* MnFe4B2P (Fmmm, #69), chromium at the manganese position (Cr_{Mn}), 1 in 4: r2SCAN meta-GGA average DOS within approximately ±0.4 eV of the Fermi level 0.528 states/eV per atom, spin polarization ratio near the Fermi energy -22.68 %, cell spin magnetic moment 42.12 μB, maximum local spin moment 2.783 μB